Simulation summary

Calculations on a (11-20)-oriented surface of InGaAsSb (P3m1) (4.3 Å film) with PBEsol yield a computed E$_{g}$ (direct) of 1.391 eV.
With HSEsol, we obtain for a (11-20) slab of bismuth (about 12 Å thick, with Sb for the outermost Bi) (remark: doubtful: the gap is so narrow that the bands may be crossed or inverted) a computed E$_{g}$ (direct) of 0.019 eV.